Formula & Case & Method & Remark & Free-surface segregation energy, ΔE_seg^FS, relative to substitutional solute in bulk Rh, for the lowest-energy site on either fracture surface (negative = segregation favored) [eV] \\
\hline
sigma-5 (310)[001] symmetric tilt grain boundary in fcc Rh with Ru impurity & solute concentration at the boundary of 1 atom/0.91 nm² & r²SCAN & not checked against measurements & -0.09 \\